DFT results

r²SCAN on r²SCAN+rVV10 geometries run on hydroxylated monoclinic HfO2(-111) surface (2.3 terminal OH/nm², 2.3 bridging OH/nm²), Cl atom (in ClMoO2; bonded to Mo) of the adsorbed product of the step O-H* + MoO2Cl2 → O-MoO2Cl* + HCl, coverage 0.76 per nm² (remark: the product may have lower forms) finished: Bader charge of Cl (ground state) = -0.49 e, Bader charge of Cl (with the core hole, counting its charge) = 0.13 e, adsorbate's gain of Bader electrons with the core hole (which overstates the charge transfer) = 0.32
r²SCAN on r²SCAN+rVV10 geometries run on amorphous Al2O3 with 7.2 OH per nm², Cl atom (bonded to Si; Cl-Si 2.18 Å; one of 2 alike) of intact adsorbed SiCl4, coverage 0.90 per nm² (remark: one small patch, and a learned potential made the glass; the surface is metastable, as it has a lower form; a bond of the surface opens) finished: Bader charge of Cl (ground state) = -0.75 e, Bader charge of Cl (with the core hole, counting its charge) = 0.03 e, adsorbate's gain of Bader electrons with the core hole (which overstates the charge transfer) = 0.10, range of the initial-state Cl 2p3/2 shifts over the like atoms (highest less lowest) = 0.19 eV